Computed values

We ran DFT (PBEsol) on monoclinic CaSn₃GeO₉ in C2, monoclinic and found that its conduction-band effective mass is 0.30 mₑ.
We ran r2SCAN meta-GGA on cubic BaCuAs in P2₁3, cubic and found that its conduction-band effective mass is 0.55 mₑ.
We ran DFT (PBEsol) on cubic Sr₃PbO₄ in Pm3̄m, cubic and found that its conduction-band effective mass is 0.31 mₑ.
We ran r2SCAN+rVV10 on a sheet of In2SiS3 in P-1 (1 layer) and found that its conduction-band effective mass is 0.78 mₑ.
When monoclinic SrGaF₅ in C2/c, monoclinic is calculated with r2SCAN meta-GGA, the conduction-band effective mass is 0.58 mₑ.
We ran r2SCAN+D3(BJ) on triclinic ordered KInAs₀.₇₅P₀.₂₅ in P1, triclinic (remark: doubtful) and found that its conduction-band effective mass is 0.21 mₑ.
We ran r2SCAN+SOC on CaYAgS3 in P21/m and found that its conduction-band effective mass is 0.54 mₑ.
We ran rMGGAC on Pb2Sn2Se3Te in Amm2 and found that its conduction-band effective mass is 0.22 mₑ.